DFT results

CaYPd2 (P4/mmm) by BLYP (remark: doubtful: it includes the strain energy of another functional's geometry) → E_f -0.98 eV per atom